First-principles data

At the PBEsol + non-self-consistent spin-orbit coupling on rescaled r²SCAN geometries level, a free-standing [100] nanowire (d = 1.52 nm) of Nb [Im-3m] (33 atoms per unit cell, T = 300 K, transport along the wire axis) (remark: not checked against measurements; functionals differ widely on its moments; its moments gain little, and may vanish with more k-points; the k-mesh may miscount a channel) shows a ballistic conductance of 24.0 G₀, a ballistic conductance normalised to cross-sectional area of 1.04 ×10¹⁵ S/m², a specific ballistic conductance (G/A) divided by its bulk value of 0.529 and an electrical conductivity normalized to the bulk value for the same constant relaxation time of 0.316. According to DFT (LDA), a perovskite SrHfO₃ supercell of 8 formula units with 1 Hf replaced by Ga and 1 H added interstitially (lowest-energy config. found, stress = 0, SG P1, pseudocubic a ≤ b ≤ c, single domain, 0 K, const. strain) (remark: not checked against measurements) has a relative permittivity εr in the c direction from the D–E chord between ±1 MV/cm of 29.6, a polarization change ΔP along c under an applied field of 1 MV/cm of 2.53 μC/cm2 and a Wst (1 MV/cm, E ∥ c) of 1.26 J/cm³. At the RPBE//rev-vdW-DF2 level, the reaction CH₂NH₂(a) → CH₂NH(a) + H(a) on PtSi(011), Si termination, b < a < c axis convention shows an activation barrier relative to the adsorbed reactant of 1.02 eV. According to DFT-HSE06, an ordinary bond between two Si atoms near the SiO₂/Si(001) boundary in model 2 (1.9 Å into the Si from interface 1, total charge 0, reaction: Si-Si + H2O → Si-OH + H-Si) (remark: one path at one site in one model; not checked against measurements) has an EIS − E(site⁰) − E(H₂O, gas) of 0.06 eV, an energy of the transition state with respect to the neutral site plus free H₂O of 1.85 eV and a final-state energy relative to the isolated neutral site and gas-phase H₂O of -0.39 eV. According to optB88-vdW//rev-vdW-DF2, CHCHCHCC* → CHCHCH* + C2* on Ni/Si-terminated NiSi(111) (remark: not checked against measurements) has a ΔE_rxn (species adsorbed separately) of -0.03 eV. At the RPBE//r²SCAN+rVV10 level, the reaction GaMe3 → GaMe2* + Me* (GaMe3 = trimethylgallium) on TiN(100) (clean surface) (1.16 nm² supercell) (remark: r2SCAN+rVV10 missed its lab check on barriers; the saddle may be that of another motion) shows an activation barrier from the adsorbed state of 1.27 eV and an energy of the transition state with respect to the separated reactants of 1.39 eV. At the transition-state theory on r²SCAN+rVV10 level, the reaction O-H* + Ti(NMe2)4 → O-Ti(NMe2)3* + HNMe2 (Ti(NMe2)4 = tetrakis(dimethylamido)titanium) at a full inhibitor layer of bis(dimethylamino)dimethylsilane (bound by SiMe2(NMe2)2 + H* → SiC4H12N* + C2H7N; 2.1 per nm²), less one molecule per cell, on amorphous SiO₂ with 4.1 OH per 100 Å² of surface (surface cell area 1.45 nm², p = 10 Pa) (remark: not checked against measurements; one patch of a glass that a learned potential made; the reference layer relaxed to a lower form; the slab has a lower form; with estimated vibrations) shows an Ea(from adsorbed state, 250 °C) in the Arrhenius rate law of 0.03 eV, a log10 A (s⁻¹), reaction from the adsorbed state, 250 °C of 11.8, a lg(k/s⁻¹) for the reaction starting from the adsorbed state, 250 °C of 11.5, a log10(k_−1/s⁻¹) for the reverse step at 250 °C of 7.5 and a log10 of the reactive sticking probability at 250 °C of -1.2. At the r²SCAN+rVV10 level, the reaction Mg(C5H5)2(g) + NH2* → NH(MgC5H5)* + C5H6(g) (exchange with a surface group; the two bonds swap partners) at a surface Ga atom on otherwise clean Al0.25Ga0.75N(10-10) (a neighbouring N bears H, 1.29 nm² cell) (remark: crowded by its periodic images; one random arrangement of the alloy; the saddle covers only a later part of the step) shows a ZPVE correction to the barrier height, referenced to the path's starting point of -0.12 eV and a zero-point energy correction to the transition-state energy relative to the separated reactants of -0.08 eV. At the HSE06-D3(BJ)//r²SCAN+rVV10 level, SiH2Cl2 adsorbed on clean p(2×2)-reconstructed Ge(100) surface with asymmetric dimers (1.28 nm² supercell) (remark: not checked against measurements) shows a molecular ΔE_ads (negative for binding) of -0.67 eV. At the r²SCAN+rVV10 level, a shorted MIM capacitor with a wurtzite Al₀.₆₇Sc₀.₃₃N(0001) dielectric and Pt(111) electrodes (8 cation planes thick, ordered alloy with zigzag chains of the rarer cation, at -1% biaxial strain, fcc Pt strained to fit the film, abrupt single-domain model) (remark: not checked against measurements) shows a normal component of the zero-field polarization for the geometry of the film's central layers, measured from the centrosymmetric layered hexagonal structure of 114.6 μC/cm2, an electric flux density D at mid-thickness of the film of 115.7 μC/cm2, a mid-film strain along the film normal, referenced to bulk with identical in-plane lattice constants of 0.2 % and a mean out-of-plane polar cation–anion displacement δz in the bulk crystal of 0.54 angstrom. According to LAK, La₃Pt₂ [R-3] (r2SCAN-relaxed structure) has a G/A (ballistic) across (0001) of 0.281 ×10¹⁵ S/m², a G/A (ballistic) across (10-10) of 0.272 ×10¹⁵ S/m², a G/A (ballistic) across (11-20) of 0.273 ×10¹⁵ S/m² and a G/A (ballistic) across (10-11) of 0.272 ×10¹⁵ S/m². At the harmonic transition-state theory on RPBE//rev-vdW-DF2 level, the reaction cyclo[C(C(C)(CH3))CCC(CH2)CHCH]* + O* → cyclo[C(C(C)(CH3))CCC(CH)CHCH]* + OH* on Ru(0001) shows a log10 of the forward reaction rate per site in s⁻¹ at unit coverages and 200 °C of -1.8, a log10 of the forward reaction rate per site in s⁻¹ at unit coverages and 300 °C of 0.9, a log10 of the forward reaction rate per site in s⁻¹ at unit coverages and 400 °C of 2.7 and a log10(k_rev/s⁻¹) at 300 °C, per site at unit coverages of 9.8. According to DFT-r2SCAN, an O atom (bonded to 2 In, 1 Ga and 1 Zn; 3.87 Å from the defect) at interstitial H (charge +1; as a hydroxyl; nearest metals Zn at 2.3 Å, In at 2.6 Å, In at 2.7 Å, In at 2.7 Å and Zn at 3.0 Å) in non-crystalline In–Ga–Zn oxide with [In]:[Ga]:[Zn] = 5:1:3 (remark: such values missed their lab check; a learned potential made the glass) has a C_Q(¹⁷O) of 1.14 MHz and a ηQ of 0.21. At the DFT-r2SCAN level, W on Ti's site in amorphous TiSi (mean over sites) (remark: not checked against measurements; a learned potential made the glass; sites were chosen for an easy hop of the host's atom) shows a ΔE‡ for the hop into a neighboring Ti vacancy of 1.26 eV. At the scalar-relativistic PBE0 level, a two-atom system of uncharged Cr and Ag in free space (lowest-energy state found, separate α and β spatial orbitals) (remark: unlike r2SCAN's) shows a difference between the numbers of majority- and minority-spin electrons at 1.2 Å of 1. At the PBE0-D3(BJ)/SMD//B3LYP-D4 level, Ga–P bond scission in Ga(OH)₂(H₂O)-PH₂, a molecular model of GaP, via acidic hydrolysis with H₃O⁺ in water (1 further explicit water, etchant at 1 mol/L, hydrolysis) (remark: this method missed its lab check; the metal has fewer neighbors than in many solids, so may react far more easily than its film; the metal may hold too few waters; with so few waters the separated reactants lie too high, so the etchant seems too reactive; ωB97M-V's barriers on metals are below measured ones) shows an activation free energy at 25 °C (largest rise from the reactants or any earlier minimum) of 53.4 kJ mol⁻¹ and a common logarithm of the transition-state theory (TST) rate per bond per second in 1 molar etchant at 25 °C of 3.4. According to ωB97X-D3(BJ), the gas-phase reaction MoO2Br2 + SiF(OSiH3)3 → MoO2BrF + SiBr(OSiH3)3 (second reactant: a molecular model of a fluoride; surface modeled: silica) has a distance between the Mo and Br atoms of the reacting bond in the first reactant of 2.38 angstrom, a Mayer bond order of the reacting Mo-Br bond in the first reactant of 1.03, a Hirshfeld charge q_Mo in reactant 1 of 0.83 e, a Si–F bond length (reacting bond, second reactant) of 1.58 angstrom, a Si–F Mayer bond order in the second reactant (reacting bond) of 1.22 and a Hirshfeld charge q(Si) at the reaction centre of the second reactant of 0.63 e. At the optB88-vdW//r²SCAN+rVV10 level, the reaction O-H* + SiMe2Cl2 → O-SiMe2Cl* + HCl (SiMe2Cl2 = dichlorodimethylsilane) on amorphous Al₂O₃ with 7.2 OH per 100 Å² of surface (1.11 nm² supercell) (remark: not checked against measurements; one patch of a glass that a learned potential made; the slab has a lower form) shows a reaction energy including product desorption, relative to the separated reactants of -0.67 eV. According to RPBE//rev-vdW-DF2, Ni(CO)2 adsorbed on Al/Ni-terminated NiAl(110) precovered with 5.3 Al(CH3) per nm² (0.94 nm² cell) (remark: the same calculation in rev-vdW-DF2 missed its lab check on clean surfaces) has a formation energy w.r.t. Ni(s) + CH₄(g) + H₂O(g) + H₂(g) of 3.50 eV and a shift in adsorption energy vs. the clean surface (positive if weaker) of -0.12 eV. According to DFT-HSE06, N on O's site in amorphous In-Zn oxide (In:Zn = 1:2) (at an O site originally bonded to Zn at 1.92 Å, Zn at 1.99 Å, Zn at 2.08 Å, In at 2.10 Å, Fermi level at the conduction band minimum, against ½N2 and ½O2) (remark: a learned potential made the glass; not checked against measurements, and a related check on crystals missed; one site in one model) has an energy of formation for charge state +1 of 4.65 eV and an energy of formation for charge state -1 of 3.87 eV. At the B2GP-PLYP-D3(BJ)//ωB97X-D3(BJ) level, the gas-phase dissociative ionization e⁻ + RuCpEt(CO) → RuEt(CO)⁺ (rearranged) + Cp + 2 e⁻ (remark: not checked against measurements; a ground state's spin is unsure) shows a thermochemical threshold at 0 K of 11.40 eV. At the r²SCAN ΔSCF on HSE06 geometries level, an O atom (bonded to 1 Si at 1.60 Å and 1 In at 2.07 Å with an angle of 131°; 5.4 Å from the defect's centre; 0.1 Å into the amorphous InGaZnO4 from the interface) at an O vacancy with added N (charge -1; 0.9 Å into the amorphous InGaZnO4 from the interface) in a stack of amorphous SiO2 on amorphous InGaZnO4 (remark: atoms' shifts narrowly missed their lab check; one small model of the interface) shows an O 1s core-level shift with respect to the mean binding energy in the interior of a-InGaZnO₄ without the defect of -0.14 eV. At the RPBE + Boltzmann transport level, Ta₂Si [I4/mcm] (remark: the same calculation in r2SCAN missed its lab check) shows a phonon-limited electrical resistivity along a at 373 K of 59.5 μΩ cm, an electrical resistivity due to phonon scattering at 373 K, current along c of 38.8 μΩ cm and a direction-averaged phonon-limited resistivity at 373 K of 50.5 μΩ cm. According to DFT-r2SCAN, Gd-doped wurtzite GaN with Gd on 8.33% of cation sites ((0001) film, -3% biaxial strain, one Ga₄₄Gd₄N₄₈ SQS, single-domain) (remark: not checked against measurements) has a second-order elastic constant C11 of 354 GPa, a second-order elastic constant C12 of 167 GPa, a second-order elastic constant C13 of 120 GPa, a second-order elastic constant C33 of 387 GPa and a second-order elastic constant C44 of 75 GPa.